Simulation summary

Formula	Theory	Remark	Common logarithm of the doping limit per cubic centimetre
SnS with 10^20.02 sodium dopant atoms per cubic centimetre, synthesized at 600 °C with the anion share set to 0.9	HSE (33% exact exchange) defect energies in mass action	in holes, at the solubility limit	20.05